DFT results

gas-phase dissociation TiCl4(thf)⁻ → TiCl3(thf) + Cl⁻, thf: tetrahydrofuran | ωB97M-V//ωB97X-D3(BJ) (remark: not checked against measurements; far from the other functionals) | ΔE_diss(0 K) 2.13 eV
the gas-phase dissociation Ru(CO)3(NCMe)⁺ → Ru(CO)2(NCMe)⁺ (rearranged) + CO, NCMe: acetonitrile | ωB97M-V//ωB97X-D3(BJ) (remark: not checked against measurements; far from the other functionals) | ΔE_diss(0 K) 1.45 eV
gas-phase dissociation Mo(C2Me2)(CO)5⁻ (in loosely held pieces) → Mo(CO)5⁻ + MeC≡CMe, C2Me2: 2-butyne | ωB97M-V//ωB97X-D3(BJ) (remark: not checked against measurements) | ΔE_diss(0 K) 0.08 eV
gas-phase dissociation Sb(tBu)Cl2⁻ → Sb(tBu)Cl⁻ + Cl | ωB97M-V//ωB97X-D3(BJ) (remark: not checked against measurements) | ΔE_diss(0 K) 3.43 eV
gas-phase dissociation SbCl3(OMe2)⁺ → SbCl3 + Me2O⁺ | ωB97M-V//ωB97X-D3(BJ) (remark: not checked against measurements) | ΔE_diss(0 K) 0.81 eV
gas-phase dissociation SbCl2(NEtMe)⁺ → SbCl2⁺ + NEtMe | ωB97M-V//ωB97X-D3(BJ) (remark: not checked against measurements; the ion is at best metastable) | ΔE_diss(0 K) 2.66 eV